Formula, Case, Method, Remark, Segregation energy from its most stable site in bulk NiAl (negative if bound) [eV]
interstitial O at the Σ75 (3 -4 0)/(2 -11 10) 52.2° asymmetric grain boundary in CsCl-type NiAl, "site ranked 3 of 141 by stability with a machine-learned interatomic potential (1 = most stable), 0.81 solute atoms/nm²", RPBE, not checked against measurements; may depend on the cell's size, -1.71